Calculated properties

bare TiN(100), reaction NH3 → NH2* + H* (dissociative adsorption), 1.16 nm² cell
functional: r2SCAN+rVV10
remark: its electronic state is in doubt
Bader charge of the reacting Ti atom at the transition state: 1.95 e
Bader charge of the reacting H atom at the transition state: 0.47 e